DFT results

r2SCAN gives antisite Ga on the As sublattice neighboring As-site O (GaAs–OAs) in ZB gallium monoarsenide (charge state +1) (remark: the ground state's spin is unsure) an average partial charge from Bader analysis of 2 arsenic atoms 5.0 Å away from the defect center of -0.67 e, a QTAIM charge of a single As atom 5.3 Å away from the defect centre of -0.66 e and a QTAIM charge of a single As atom 5.7 Å away from the defect centre of -0.67 e.

r2SCAN gives Al-site Si neighboring the Al vacancy (SiAl–VAl) in zinc-blende aluminium arsenide [F-43m] (charge state -2) (remark: leaves out electrons in basins with no nucleus) a QTAIM charge of a single As atom 1.2 Å away from the defect centre of -1.35 e, an average partial charge from Bader analysis of 2 arsenic atoms 3.0 Å away from the defect center of -1.79 e, an average partial charge from Bader analysis of 2 arsenic atoms 3.1 Å away from the defect center of -1.66 e, an average partial charge from Bader analysis of 2 aluminum atoms 3.3 Å away from the defect center of 1.96 e, an average partial charge from Bader analysis of 2 aluminum atoms 3.4 Å away from the defect center of 1.96 e and a QTAIM charge of a single As atom 4.0 Å away from the defect centre of -1.80 e.

r2SCAN predicts that (111) cleavage through a layer of substitutional As on Si sites in elemental silicon [Fd-3m] (1 As per 2 primitive in-plane unit cells (planar density 3.9 × 10¹⁴ cm⁻²), electrically neutral cell, fracture plane between layers 2.36 Å apart, As inside the crystal before fracture) has a partial charge on arsenic from Bader analysis of -1.03 e, a d_min(As-Si) of 2.425 angstrom and an out-of-plane expansion at the sheet of 0.02 angstrom.

r2SCAN on r2SCAN+rVV10 geometries gives an As atom (bonded to 3 H, and to Al of the surface) of intact adsorbed AsH3 on Al2O3 (amorphous, 7.2 surface F per nm²) (surface coverage 0.90 nm⁻²) (remark: one small patch, and a learned potential made the glass; the surface is metastable, as it has a lower form) a Bader charge on As in the ground state of 0.62 e, a QTAIM charge of As in the presence of the core hole, including the hole's charge of 0.48 e and a change in adsorbate Bader electron population from the ground state to the core-hole state (overestimates electron transfer) of 0.12.